Calculated properties

the reaction CH3F* → CH3* + F* on Co/Si-terminated CoSi2(110)
functional: rev-vdW-DF2
C–F distance in the transition state, breaking bond: 1.88 Å
absolute value of the transition-state imaginary frequency, frozen slab: 553 cm⁻¹
net Bader charge of the adsorbate at the transition state: -0.40 e
ZPVE correction to the forward barrier height: -0.10 eV